| formula | space group | theory | remark | result |
|---|---|---|---|---|
| Sr3MoO6 | C2/m | r²SCAN | - | elastic constant (C46) -13.5 GPa |
| Ni4Rh | I4/m | r²SCAN | - | shear modulus 104 GPa; Young's modulus 270 GPa; Poisson ratio 0.30; density 9.92 g/cm³; hydrostatic bulk modulus 225 GPa; universal anisotropy index 0.70 |
| ErMgAg | P-62m | r²SCAN | - | shear modulus 19.7 GPa; Young's modulus 53.6 GPa; Poisson ratio 0.36; density 7.28 g/cm³; hydrostatic bulk modulus 64.5 GPa; universal anisotropy index 2.9 |
| TbP5O14 | P21/c | r²SCAN shifted to the HSE06 gap | 4f levels left out | onset of direct absorption at 1 per μm 8.27 eV; theoretical onset above band gap 0.74 eV; onset of direct absorption at 10 per μm 8.68 eV; direct absorption at 589 nm 0.00 per μm; efficiency of an ideal solar cell 0.5 μm thick by direct absorption 0.0 % |
| RbHgTe | Imm2 | r²SCAN+rVV10 | - | interband ε2 (3 eV) 5.9; interband ε2 (5 eV) 7.5 |
| Co2Pd3 | R-3m | r²SCAN | - | net magnetic moment 0.96 μB/atom |
| V2MoO6 | P4_2/mnm | r²SCAN+U | - | interband ε2 (3 eV) 3.2; interband ε2 (5 eV) 5.9 |
| CsAg2PSe4 | I222 | HSE06 | - | theoretical band gap 1.63 eV |
| KNaTiO3 | C2/c | r²SCAN | - | field gradient Vzz (K) 2.41 ×10²¹ V/m²; field gradient's asymmetry (K) 0.33; quadrupole coupling size (K) 3.52 MHz; highest NQR line (K) 1.79 MHz; field gradient Vzz (Na) -0.61 ×10²¹ V/m²; field gradient's asymmetry (Na) 0.83 |
| CaY2AlN | P4/mmm | r²SCAN | - | quadrupole coupling size (N) 0.136 MHz; highest NQR line (N) 0.102 MHz |
| CaCuO2 | Cmmm | r²SCAN | - | mean spins with what they induce (Cu) 0.68 μB |
| Ag3OsCl8 | C222 | r²SCAN+rVV10 | - | net magnetic moment 0.00 μB/atom |
| HfZr5In6 | Immm | r²SCAN | - | mean Bader charge (Hf) 0.78 e; mean Bader charge (Zr) 0.88 e; mean Bader charge (In) -0.86 e |
| LaCeNiSe4 | P2_1/m | r²SCAN | - | states at the Fermi level per eV per atom of its element (La 5d) 0.11; states at the Fermi level per eV per atom of its element (La 4f) 0.044; states at the Fermi level per eV per atom of its element (Ce 5d) 0.20; states at the Fermi level per eV per atom of its element (Ce 4f) 0.88; states at the Fermi level per eV per atom of its element (Ni 3d) 1.27; states at the Fermi level per eV per atom of its element (Se 4p) 0.16 |
| Hf6O | P-31m | r²SCAN | - | states at Fermi level with spin-orbit coupling 0.45 per eV per atom; cohesive energy with spin-orbit coupling 6.42 eV/atom |
| Sr2ScHfAs4 | P2/m | r²SCAN+rVV10 | - | plasma frequency 2.93 eV; rms Fermi velocity 5.17 ×10⁵ m/s; resistivity times mean free path 31.4 ×10⁻¹⁶ Ω m²; lowest plasma frequency 2.24 eV; highest plasma frequency 3.25 eV; resistivity times mean free path along best axis 25.6 ×10⁻¹⁶ Ω m² |
| TiPdZn2 | F-43m | r²SCAN | - | interband ε2 (0.5 eV) 0.41; interband ε2 (0.75 eV) 28; interband ε2 (1 eV) 56; interband ε2 (1.25 eV) 44; interband ε2 (1.5 eV) 27; interband ε2 (2 eV) 15 |
| C9H6N2O | P-1 | r²SCAN+rVV10 | - | mean electron effective mass 26.00 m_e |
| Y3O2F5 | Pnma | r²SCAN shifted to the HSE06 gap | - | refractive index at 589 nm (along a) 1.72; refractive index at 589 nm (along b) 1.69; refractive index at 589 nm (along c) 1.69 |
| ReTcO6 | Fm-3m | r²SCAN | - | nearest neighbours (Re–O) 1.86 Å; nearest neighbours (Tc–O) 1.88 Å |
| SrMg6Sn2 | P4/mmm | r²SCAN | - | theoretical band gap with spin-orbit coupling 0.00 eV |
| Cu3FeCmTi3O12 | R-3 | r²SCAN+U | - | hole mass (in the ab plane) 1.4 m_e; hole mass (along c) 1.4 m_e |
| InZr3F15 | R-3c | r²SCAN | - | bulk modulus 100 GPa |
| C11H15NO2 | P21 | r²SCAN+rVV10 shifted to the HSE06 gap | - | refractive index at 589 nm (along b) 1.67; refractive index at 589 nm (at 39° from a) 1.72; refractive index at 589 nm (at 30° from c) 1.87 |
| LiTlSnSe2 | C2/m | r²SCAN+rVV10 shifted to the HSE06 gap | - | theoretical onset above band gap 0.57 eV; onset of direct absorption at 10 per μm 2.04 eV; direct absorption at 589 nm 16 per μm; efficiency of an ideal solar cell 0.5 μm thick by direct absorption 16.4 % |
| BaSbAs | Amm2 | r²SCAN+rVV10 | - | absorption of a small sphere in water (400 to 700 nm) 20 μm²/μm³; absorption of a small sphere in water (700 to 1350 nm) 4.3 μm²/μm³ |
| CaY2Mg | P4mm | r²SCAN | - | interband ε2 (0.5 eV) 64; interband ε2 (0.75 eV) 46; interband ε2 (1 eV) 27; interband ε2 (1.25 eV) 25; interband ε2 (1.5 eV) 18; interband ε2 (2 eV) 15 |
| C16H14ClNO3S | P1 | r²SCAN+rVV10 | - | elastic constant (C44) 8.2 GPa; elastic constant (C55) 4.2 GPa; elastic constant (C66) 5.0 GPa; elastic constant (C14) -1.2 GPa; elastic constant (C15) 1.6 GPa; elastic constant (C16) 0.0 GPa |
| NaZnBe2F8 | C2/m | r²SCAN | - | volume 11.6 Å³/atom |
| La5NiIn2 | Pbam | r²SCAN | - | volume 31.6 Å³/atom |
| YScH2Br4 | P-6m2 | r²SCAN+rVV10 | - | mean Bader charge (Y) 1.98 e; mean Bader charge (Sc) 1.86 e; mean Bader charge (H) -0.61 e; mean Bader charge (Br) -0.65 e |
| Sc5InGe2 | I4/mcm | r²SCAN | - | wavelength (dip in reflectance) 530 nm; reflectance (dip in reflectance) 37 % |